First-principles data

At the MACE-MPA-0 (machine-learned potential) level, rhombohedral Y2Pt6P in R-3m shows a cell volume per atom of 17.8 Å^3/atom.
According to PET-MAD-S 1.6 (machine-learned potential), hexagonal ordered Hf0.5Ti0.5Pd2Al in P-6m2 has a cell volume per atom of 16.3 Å^3/atom.
At the r2SCAN level, orthorhombic ordered GaP0.6As0.4 in Imm2 shows a cell volume per atom of 21.2 Å^3/atom.
At the rVV10 level, monoclinic MgSnAt4 in C2/m shows a cell volume per atom of 41.2 Å^3/atom.